Task: estimate the r2SCAN + harmonic transition-state theory result for F migration by the interstitial mechanism in TaB2 [P6/mmm] (in the slowest direction, along [001]) (remark: not checked against measurements; the real crystal is probably full of vacancies, unlike this ideal one; most of the impurity would be trapped at vacancies, so a measured diffusivity would be lower).
Answer: log₁₀ D (D in m²/s) at 100 °C -20.6, log₁₀ D (D in m²/s) at 400 °C -14.0, log₁₀ D (D in m²/s) at 800 °C -10.9, Arrhenius activation energy E_a of diffusion at 400 °C 1.10 eV and base-10 logarithm of the Arrhenius prefactor for diffusion in m²/s at 400 °C -5.7

Task: estimate the r2SCAN + harmonic transition-state theory result for an excess oxygen atom in a-Cu50Ta50 (averaged over the simulated samples, no tunneling contribution) (remark: not checked against measurements; the glass itself settled at a site, which makes this unsure; a most stable site has a host atom moved to another place, and a lower one may have been missed; for H in metallic glasses such barriers are mostly above the measured ones; a learned potential made the glass; may be off by several orders of magnitude).
Answer: log₁₀(D/m² s⁻¹) at 25 °C -38.9, log₁₀(D/m² s⁻¹) at 100 °C -32.4 and log₁₀(D/m² s⁻¹) at 400 °C -20.9

Task: estimate the RPBE + harmonic transition-state theory on rescaled r2SCAN geometries and vibrations result for S_i migration in Ta2N [P-31m, No. 162] (S on the N site with that atom kicked out in the ground state, along the fastest diffusion direction, in the (001) plane) (remark: not checked against measurements; the lowest interstitial has a host atom off its site, which may take a high barrier to reach; in the undisturbed crystal it would dissolve less, bind to vacancies more strongly and perhaps move faster; one saddle of the network is mostly a move of host atoms, with an assumed prefactor; most of the impurity would be trapped at vacancies, so a measured diffusivity would be lower; reaching this path from the most stable site may cost more).
Answer: log₁₀ D (D in m²/s) at 100 °C -29.3, log₁₀ D (D in m²/s) at 400 °C -19.1, log₁₀ D (D in m²/s) at 800 °C -14.4, Arrhenius activation energy E_a of diffusion at 400 °C 1.70 eV and base-10 logarithm of the Arrhenius prefactor for diffusion in m²/s at 400 °C -6.4

Q: What does RPBE + harmonic transition-state theory on rescaled r2SCAN geometries and vibrations give for Br_i migration in VSi2 [P6222, No. 180] (Br on the Si site with that atom kicked out in the ground state, along the fastest diffusion direction, in the (001) plane) (remark: not checked against measurements; the lowest interstitial has a host atom off its site, which may take a high barrier to reach; in the undisturbed crystal it would dissolve less, bind to vacancies much more strongly and perhaps move faster; the small cell strains the saddle, raising its energy; most of the impurity would be trapped at vacancies, so a measured diffusivity would be lower)?
A: The log₁₀ D (D in m²/s) at 100 °C is -28.1, the log₁₀ D (D in m²/s) at 400 °C is -19.0, the log₁₀ D (D in m²/s) at 800 °C is -14.8, the Arrhenius activation energy E_a of diffusion at 400 °C is 1.50 eV and the base-10 logarithm of the Arrhenius prefactor for diffusion in m²/s at 400 °C is -7.8.

Task: estimate the RPBE + harmonic transition-state theory on rescaled r2SCAN geometries and vibrations result for O migration by the interstitial mechanism in NbSi2 [P6222] (in the fastest direction, within the (001) plane) (remark: not checked against measurements; reaching this path from the most stable site may cost more).
Answer: log₁₀ D (D in m²/s) at 100 °C -12.4, log₁₀ D (D in m²/s) at 400 °C -10.0, log₁₀ D (D in m²/s) at 800 °C -8.8, Arrhenius activation energy E_a of diffusion at 400 °C 0.42 eV and base-10 logarithm of the Arrhenius prefactor for diffusion in m²/s at 400 °C -6.9

Q: What does r2SCAN+rVV10 + harmonic transition-state theory on rescaled r2SCAN geometries and vibrations give for Cl_i migration in Nb4N3 [I4/mmm, No. 139] (kick-out path with Cl replacing lattice N, slowest axis, lying in the (001) plane) (remark: not checked against measurements; the small cell strains the saddle, raising its energy; a lower path may have been missed; most of the impurity would be trapped at vacancies, so a measured diffusivity would be lower)?
A: The log₁₀ D (D in m²/s) at 100 °C is -62.4, the log₁₀ D (D in m²/s) at 400 °C is -37.2, the log₁₀ D (D in m²/s) at 800 °C is -25.5, the Arrhenius activation energy E_a of diffusion at 400 °C is 4.19 eV and the base-10 logarithm of the Arrhenius prefactor for diffusion in m²/s at 400 °C is -5.8.

Q: What does r2SCAN + harmonic transition-state theory give for O_i migration in NbC [Fm-3m, No. 225] (stable configuration: substitutional O on the C sublattice plus the ejected C atom) (remark: not checked against measurements; most of the impurity would be trapped at vacancies, so a measured diffusivity would be lower; reaching this path from the most stable site may cost more)?
A: The log₁₀ D (D in m²/s) at 100 °C is -26.8, the log₁₀ D (D in m²/s) at 400 °C is -18.5, the log₁₀ D (D in m²/s) at 800 °C is -14.6, the Arrhenius activation energy E_a of diffusion at 400 °C is 1.38 eV and the base-10 logarithm of the Arrhenius prefactor for diffusion in m²/s at 400 °C is -8.1.

Task: estimate the PBEsol + harmonic transition-state theory on rescaled r2SCAN geometries and vibrations result for Br migration by the interstitial mechanism in RuSi [Pm-3m] (on the way Br takes a site of Si and pushes that atom out) (remark: not checked against measurements; the small cell strains the interstitial, raising its energy; the small cell strains the saddle, raising its energy; one saddle of the network is mostly a move of host atoms, with an assumed prefactor; the barrier differs much at the rougher settings that chose the path; most of the impurity would be trapped at vacancies, so a measured diffusivity would be lower).
Answer: log₁₀ D (D in m²/s) at 100 °C -21.3, log₁₀ D (D in m²/s) at 400 °C -15.2, log₁₀ D (D in m²/s) at 800 °C -12.4, Arrhenius activation energy E_a of diffusion at 400 °C 1.01 eV and base-10 logarithm of the Arrhenius prefactor for diffusion in m²/s at 400 °C -7.7